monoclinic ZrO2 (space group P21/c), interstitial H, charge 0, spin 1/2, about C1 symmetry, nucleus: Zr with 7 O at 2.05 to 2.30 Å, 5.71 Å from the atom with the most spin / DD-PBE0 on HSE06 geometries (remark: hardly checked against measurements for such a metal; this charge is never the stable one; much of the isotropic part may be the PAW potential's error; the isotropic part is numerically unsure by about 3 MHz; the orbital term is left out, and may be large; the isotropic part lacks core polarization) / a$_{iso}$(⁹¹Zr) -6.65 MHz